Calculated properties

formula; space group; system; method; remark; result
K3Zn2F7; I4/mmm; K vacancy, site 4e at 0 0 0.18, in the growth that favours it most; r²SCAN with HSE06 band edges; further charges may be stable; "formation energy (charge 0, Fermi level at VBM) 0.80 eV; formation energy (charge -1, Fermi level at VBM) 2.30 eV"
luzonite-type In3GaAs4; P-43m; Sn on In's site; r²SCAN+rVV10 with HSE06 band edges; -; "trap level Et − Ev (+/0) 0.58 eV; donor ionization energy (+/0) 0.00 eV"
AgCuGeSe₃; Cc, monoclinic; nitrogen-for-selenium substitution, 4a site at (0.37, 0.07, 0.63); hybrid DFT (HSE06); -; "acceptor ionization energy (0/−) 0.16 eV; trap depth Ec − Et (0/−) 0.29 eV"
Sr3P3N7; P2/c; neutral N vacancy, site 4g at 0.33 0.01 0.1, N-rich; DFT (r2SCAN); -; "defect formation energy (no ionic relaxation) 4.02 eV; ΔM_tot 1 μB"